DFT results

With harmonic transition-state theory on rev-vdW-DF2, we obtain for the H-transfer step from adsorbed CHNH to the Ru(10-11) surface, CHNH* → HCN* + H* (remark: this method missed its lab check on barriers) a log10 of the rate constant of the forward reaction in s⁻¹ at 200 °C of 3.0, a log10 of the rate constant of the forward reaction in s⁻¹ at 300 °C of 4.8, a log10 of the rate constant of the forward reaction in s⁻¹ at 400 °C of 6.1 and a log10 of the reverse reaction rate per site in s⁻¹ at unit coverages and 300 °C of 3.1.

With harmonic transition-state theory on r2SCAN+rVV10//rev-vdW-DF2, we obtain for the reaction H2* → 2 H* on Mo(110) precovered with 2.3 PhEt per nm² (1.75 nm² cell, PhEt: ethylbenzene) (remark: the same calculation in rev-vdW-DF2 missed its lab check on clean surfaces' barriers; it may split as it lands) a log10 of the rate constant of the forward reaction in s⁻¹ at 200 °C of 12.4, a log10 of the rate constant of the forward reaction in s⁻¹ at 300 °C of 12.5 and a log10 of the rate constant of the forward reaction in s⁻¹ at 400 °C of 12.6.